| formula | case | theory | result |
|---|---|---|---|
| the reactant complex of the gas-phase reaction MoO2Br2 + Si(OH)3(Si(OH)3) → Mo(OSi(OH)3)2Br2 | singlet; second reactant: a molecular model of an oxygen vacancy, which is an Si-Si bond; surface modeled: silica | ωB97X-D3(BJ) | entropy at 298 K and 1 bar relative to the separated reactants -182.1 J/(mol K); Mo-O distance (additional bond between the two reactants) 2.26 Å; Mo-O Mayer bond order (additional bond between the two reactants) 0.29; total Hirshfeld charge on the first reactant's atoms -0.11 e |
| post-reaction complex of the ligand exchange Al(CH3)2Cl + AlH3 → AlH(CH3)Cl + AlH2(CH3) in the gas phase | singlet | ωB97X-D3(BJ) | entropy at 298 K and 1 bar relative to the separated reactants -154.7 J/(mol K); Al-Al distance (additional bond between the two reactants) 2.58 Å; Al-Al Mayer bond order (additional bond between the two reactants) 0.34; Al-H distance (additional bond between the two reactants) 1.72 Å; Al-H Mayer bond order (additional bond between the two reactants) 0.48; total Hirshfeld charge on the first reactant's atoms -0.07 e |
| the product complex of the gas-phase ligand exchange NbCl5 + AlH3 → NbHCl4 + AlH2Cl | singlet | ωB97X-D3(BJ) | entropy at 298 K and 1 bar relative to the separated reactants -132.5 J/(mol K); Nb-Al distance (additional bond between the two reactants) 3.02 Å; Nb-Al Mayer bond order (additional bond between the two reactants) 0.27; Nb-H distance (additional bond between the two reactants) 1.86 Å; Nb-H Mayer bond order (additional bond between the two reactants) 0.52; Cl-Al distance (additional bond between the two reactants) 2.23 Å |
| post-reaction complex of the ligand exchange AlH(CH3)2 + SiH2Cl2 → AlH(CH3)Cl + SiH2ClCH3 in the gas phase | singlet | ωB97X-D3(BJ) | entropy at 298 K and 1 bar relative to the separated reactants -162.2 J/(mol K); Al-Cl distance (additional bond between the two reactants) 2.49 Å; Al-Cl Mayer bond order (additional bond between the two reactants) 0.37; total Hirshfeld charge on the first reactant's atoms 0.00 e |
| oxidative-addition intermediate for Ni(CO)3(g) + H2(g) → NiH2(CO)3(g) | singlet, with both the old and the new bonds | ωB97X-D3(BJ) (ωB97X-V for some structures) | entropy at 298 K and 1 bar relative to the separated reactants -84.3 J/(mol K) |
| product complex of the gas-phase ligand exchange Ir(acac)(cod) + SiH2Cl2 → Ir(cod)Cl + SiH2ClOC(CH3)(CHC(CH3)(O)) | singlet; acac: acetylacetonate, cod: 1,5-cyclooctadiene | ωB97X-D3(BJ) | entropy at 298 K and 1 bar relative to the separated reactants -176.7 J/(mol K); Ir-Cl distance (additional bond between the two reactants) 2.44 Å; Ir-Cl Mayer bond order (additional bond between the two reactants) 0.43; total Hirshfeld charge on the first reactant's atoms 0.18 e |
| post-reaction complex of the ligand exchange WCl5 + Zn(C2H5)2 → W(C2H5)Cl4 + Zn(C2H5)Cl in the gas phase | doublet | ωB97X-D3(BJ) (ωB97X-V for some structures) | entropy at 298 K and 1 bar relative to the separated reactants -175.0 J/(mol K) |
| an intermediate of the gas-phase silylation Rh(C2H4)2(acac) + Si2H6 → Rh(C2H4)2(SiH3) + SiH3OC(CH3)(CHC(CH3)(O)) | singlet, whose only reacting bonds are the old Rh-O and the new Rh-Si; acac: acetylacetonate | ωB97X-D3(BJ) | entropy at 298 K and 1 bar relative to the separated reactants -161.4 J/(mol K); Rh-Si distance (additional bond between the two reactants) 2.33 Å; Rh-Si Mayer bond order (additional bond between the two reactants) 0.84; total Hirshfeld charge on the first reactant's atoms 0.23 e |
| intermediate of the gas-phase oxidative addition Ru(C2H5)Cp(CO) + H2 → RuH2(C2H5)Cp(CO) | singlet, with both the old and the new bonds | ωB97X-D3(BJ) | entropy at 298 K and 1 bar relative to the separated reactants -115.4 J/(mol K); total Hirshfeld charge on the first reactant's atoms 0.00 e |
| pre-reactive complex in the gas-phase reaction of NbF5 with (CH3)2NNH2 forming Nb(CH3N(CH3)NH)F4 and HF | singlet | ωB97X-D3(BJ) | entropy at 298 K and 1 bar relative to the separated reactants -182.1 J/(mol K); total Hirshfeld charge on the first reactant's atoms -0.24 e |
| reactant-complex minimum on the gas-phase potential energy surface for MoOF4 + SiH3OH → MoO(OSiH3)F3 + HF | singlet; second reactant: a molecular model of a lone silanol, in its smallest model; surface modeled: silica | ωB97X-D3(BJ) | entropy at 298 K and 1 bar relative to the separated reactants -144.9 J/(mol K); total Hirshfeld charge on the first reactant's atoms -0.13 e |
| an intermediate of the gas-phase ligand exchange MoCp(CO)2(NO) + AlH3 → MoH(CO)2(NO) + AlH2Cp | singlet, with both the old and the new bonds | ωB97X-D3(BJ) | entropy at 298 K and 1 bar relative to the separated reactants -162.9 J/(mol K); Mo-Al distance (additional bond between the two reactants) 2.62 Å; Mo-Al Mayer bond order (additional bond between the two reactants) 0.47; Mo-H distance (additional bond between the two reactants) 1.94 Å; Mo-H Mayer bond order (additional bond between the two reactants) 0.37; total Hirshfeld charge on the first reactant's atoms 0.01 e |